CuMnBr<sub>3</sub> in P2<sub>1</sub>/m
functional: r²SCAN+U+rVV10
formation energy: -0.86 eV/atom

HfSiO4 in I41/amd, Y on Hf's site next to a vacancy of O
functional: HSE06
remark: shallow levels aren't counted
highest stable charge: 1 e
lowest stable charge: -3 e

Zr<sub>6</sub>Pb<sub>2</sub>O(101) surface in P4/mnc, top layer Zr, then ZrPb
functional: r2SCAN
work function: 4.02 eV

CdZnGe<sub>2</sub>P<sub>4</sub> in I-4, Tm<sub>Cd</sub>
functional: r²SCAN with HSE06 band edges
unpaired electrons outside 4f shells (charge +1): 0.00
unpaired electrons outside 4f shells (charge 0): 1